Computed values

KBBF (KBe2BO3F2) [No. 155], Ge_B center, sublattice concentration 1/4 by mBJ → total spin moment ms of the cell 1 μB, maximum local spin moment 0.503 μB
HfTi3O8 (hafnium titanium oxide) [No. 71], neutral Va_Ti center (site 2 of 2), 36-atom supercell by PBE+U (remark: doubtful: the moment doesn't fit the electron count, so bands are partly filled on this k-mesh) → total spin moment ms of the cell 3.759 μB, maximum local spin moment 0.807 μB
YScTa2O8 (yttrium scandium tantalum oxide) [No. 3], neutral Li_i center, 24-atom supercell by DFT (r2SCAN) (remark: doubtful) → total spin moment ms of the cell 0.012 μB, maximum local spin moment 0.018 μB
Sc2InN3 (scandium indium nitride) [No. 164], Ge_In center, +3% biaxial strain in the (0001) plane (cubic {111}), 1 in 4 substituted by DFT (LDA) (remark: doubtful) → total spin moment ms of the cell 0.328 μB, maximum local spin moment 0.052 μB
Al2AsP [No. 156], neutral Va_Al center (next to 1 As and 3 P), 32-atom supercell by DFT (PBE) (remark: doubtful: the moment doesn't fit the electron count, so bands are partly filled on this k-mesh) → total spin moment ms of the cell 1.417 μB, maximum local spin moment 0.141 μB
C-type Sc2O3, neutral Va_Sc center (site 1 of 2), 40-atom supercell by DFT (r2SCAN) → total spin moment ms of the cell 3 μB, maximum local spin moment 0.669 μB
zinc-blende TiC [No. 216], neutral Ti_i center, 54-atom supercell by DFT (r2SCAN) (remark: doubtful) → total spin moment ms of the cell 3.999 μB
AlGaB4N6 [No. 6], neutral Va_B center (site 3 of 4), 24-atom supercell by DFT (LDA) → total spin moment ms of the cell 0.968 μB, maximum local spin moment 0.166 μB
Sc2Au2SnGe (scandium gold tin germanide) [No. 115], Zr_Sc center (site 2 of 2), sublattice concentration 1/8 by r2SCAN+rVV10 (remark: doubtful) → total spin moment ms of the cell 0.280 μB, maximum local spin moment 0.023 μB
B6N5P [No. 146], O_N center (site 2 of 3), sublattice concentration 1/20 by SCAN → total spin moment ms of the cell 1 μB, maximum local spin moment 0.410 μB
B1 PbSe, neutral Va_Pb center, 32-atom supercell by DFT (LDA) → total spin moment ms of the cell 0.000 μB, maximum local spin moment 0.000 μB
alpha-CdIn2Se4, P_Se center, sublattice concentration 1/16 by DFT (LDA) → total spin moment ms of the cell 1 μB, maximum local spin moment 0.627 μB
CuAlCr4S8 (copper aluminum chromium sulfide) [No. 119], Sn_Cr center, sublattice concentration 1/8 by r2SCAN+rVV10 → total spin moment ms of the cell 20 μB, maximum local spin moment 2.765 μB
LiNbO3-type LiTaO3, Ru_Ta center, sublattice concentration 1/8 by DFT (PBE) → total spin moment ms of the cell 3 μB, maximum local spin moment 1.878 μB
Zn2SiO4-II, neutral Va_Zn center, 28-atom supercell by DFT (r2SCAN) → total spin moment ms of the cell 2 μB, maximum local spin moment 0.173 μB
CsCl-type CoSi, Ni_Co center, sublattice concentration 1/16 by DFT (r2SCAN) (remark: doubtful) → total spin moment ms of the cell 12.57 μB
Mg2AsBr [No. 160], neutral Va_Mg center (3-fold site), 28-atom supercell by DFT (PBEsol) (remark: doubtful) → total spin moment ms of the cell 0.222 μB, maximum local spin moment 0.024 μB
Cd2HgZnS4 (cadmium mercury zinc sulfide) [No. 156], As_S center (next to 3 Cd and 1 Hg), doped with 6.25% arsenic by DFT (LDA) (remark: doubtful: the moment doesn't fit the electron count, so bands are partly filled on this k-mesh) → total spin moment ms of the cell 0.536 μB, maximum local spin moment 0.213 μB
Al3GaN4 (aluminum gallium nitride) [No. 156], Si_Ga center (site 1 of 2), doped with 25% silicon by DFT (PBE) (remark: doubtful) → total spin moment ms of the cell 0.130 μB, maximum local spin moment 0.022 μB
cubic Li3Sb, neutral Va_Sb center, 32-atom supercell by HSEsol (remark: doubtful) → total spin moment ms of the cell 1 μB
Ga3Al3As5Sb [No. 1], neutral Sb_Al center (site 2 of 3), 24-atom supercell by DFT (PBE) → total spin moment ms of the cell 0.087 μB, maximum local spin moment 0.015 μB
Cd2SeTe [No. 156], Bi_Te center, sublattice concentration 1/9 by HSEsol (remark: doubtful) → total spin moment ms of the cell 2.997 μB
BaSrTi2O6 (barium strontium titanium oxide) [No. 6], neutral Va_Ti center, 30-atom supercell by DFT (PBEsol) → total spin moment ms of the cell 4 μB, maximum local spin moment 0.605 μB
BiSb3Te6, neutral Te-on-Sb antisite (site 1 of 3) in a sheet, 20-atom cell by DFT (LDA) (remark: doubtful) → total spin moment ms of the cell 0.324 μB, maximum local spin moment 0.062 μB
LaAlO3 (lanthanum aluminum oxide) [No. 74], Ca_La center, doped with 25% calcium by DFT (LDA) (remark: doubtful) → total spin moment ms of the cell 0.000 μB, maximum local spin moment 0.000 μB
LaTaO4 (lanthanum tantalum oxide) [No. 36], P_O center (site 1 of 4), doped with 6.25% phosphorus by r2SCAN+rVV10 → total spin moment ms of the cell 1 μB, maximum local spin moment 0.324 μB
HfZrTi2O8 (hafnium zirconium titanium oxide) [No. 3], neutral Va_Ti center (site 2 of 2), 24-atom supercell by PBEsol+U → total spin moment ms of the cell 4 μB, maximum local spin moment 0.558 μB
GeSiO4 [Cc], neutral Ge vacancy (site 1 of 2), 24-atom cell by DFT (PBE) → total spin moment ms of the cell 4 μB
Si7Ge [No. 215], As_Ge center, sublattice concentration 1/4 by LAK (remark: doubtful) → total spin moment ms of the cell 0.455 μB, maximum local spin moment 0.013 μB
Ga6PAs2Sb3 [Pm], neutral P interstitial, 24-atom cell by DFT (r2SCAN) (remark: doubtful) → total spin moment ms of the cell 0.292 μB, maximum local spin moment 0.069 μB
Mo4S3Se5 [No. 156], Mo-site vanadium (site 2 of 4), sublattice concentration 1/12 by r2SCAN+D3(BJ) (remark: doubtful) → total spin moment ms of the cell 0.224 μB, maximum local spin moment 0.167 μB
GaAl2P3 (gallium aluminum phosphide) [No. 156], neutral P_Ga center, 24-atom supercell by DFT (PBEsol) → total spin moment ms of the cell 0.095 μB, maximum local spin moment 0.013 μB